Computed values

compound, space group, case, method, remark, result
87R-SiC, -, -, PBEsol, -, lowest zone-center optical phonon frequency (negative if imaginary) 31.94 1/cm
Co₇Al intermetallic, No. 225, -, PBEsol, -, lowest zone-center optical phonon frequency (negative if imaginary) 96.44 1/cm
Bi₄Sb₂S₉, No. 8, -, PET-OMat-S+D3(BJ) (machine-learned potential), -, lowest zone-center optical phonon frequency (negative if imaginary) 44.00 1/cm
WMoS3Se, -, "sheet, +2% uniaxial strain in its plane, at right angles to a shortest lattice vector", PBEsol, -, lowest zone-center optical phonon frequency (negative if imaginary) 122.3 1/cm
Hf₄InSn intermetallic, No. 65, -, PET-MAD-S 1.6 (machine-learned potential), -, lowest zone-center optical phonon frequency (negative if imaginary) 38.30 1/cm
gallium aluminum arsenide Ga₄Al₃As₇, No. 1, -, GFN1-xTB (tight binding), -, lowest zone-center optical phonon frequency (negative if imaginary) 62.76 1/cm
Ba₂TlPCl₂, No. 187, -, r2SCAN, -, lowest zone-center optical phonon frequency (negative if imaginary) 25.77 1/cm
Mg2Sc2O5, P63/mmc, -, rigid-ion Morse (force field), -, lowest zone-center optical phonon frequency (negative if imaginary) 48.36 1/cm
potassium tin iodide K₂SnI₆, No. 14, -, PET-OMat-S (machine-learned potential), -, lowest zone-center optical phonon frequency (negative if imaginary) 18.53 1/cm
C₈O₄Te₂, No. 58, +3% biaxial (001) strain at constant perpendicular cell length, r2SCAN+D3(BJ), -, lowest zone-center optical phonon frequency (negative if imaginary) 21.32 1/cm
HfFeCoIn intermetallic, No. 216, -, r2SCAN, -, lowest zone-center optical phonon frequency (negative if imaginary) 174.1 1/cm
C₁₂H₉NOS₂, No. 14, at 1 GPa, rVV10, doubtful: the cell isn't fully relaxed, lowest zone-center optical phonon frequency (negative if imaginary) 17.85 1/cm
AgFeRh₄Al₂ intermetallic, No. 123, -, PBEsol, -, lowest zone-center optical phonon frequency (negative if imaginary) 99.91 1/cm
Sc₄PdAu₂Ga intermetallic, No. 166, -, PBEsol, -, lowest zone-center optical phonon frequency (negative if imaginary) 36.75 1/cm
scandium silver sulfide Sc₅AgS₈, No. 216, -, PBEsol, -, lowest zone-center optical phonon frequency (negative if imaginary) 80.23 1/cm; extraordinary minus ordinary refractive index 0.000
Cu₄Ni intermetallic, No. 139, -, PET-OMat-S (machine-learned potential), -, lowest zone-center optical phonon frequency (negative if imaginary) 109.6 1/cm